DFT results

Formula; Space group; Case; Theory; Result
Y2NbIr4Si3; P-4m2; substitutional Ga on the Si site (5-fold site), substituted fraction x = 1/12; r2SCAN; "a 4.095 Å; unit-cell parameter c 10.38 Å; average distance from the dopant site to its 5 nearest neighbors 2.500 Å; volume change per atom 0.544 %"
Ga3AlSe3S; P63mc; substitutional Ge on the Al site, substituted fraction x = 1/6; r²SCAN+D3(BJ); "a 3.717 Å; unit-cell parameter c 31.93 Å; average distance from the dopant site to its 4 nearest neighbors 2.539 Å; volume change per atom 0.273 %"